With r2SCAN, we obtain for a Ga atom (bonded to 5 O at 1.89 to 2.13 Å) in amorphous-phase InGaZnO4 (defect-free, melt-quenched sample 5) (remark: such values missed their lab check; a learned potential made the glass) a quadrupole coupling C_Q of ⁷¹Ga of -19.6 MHz and a field-gradient asymmetry η of 0.31.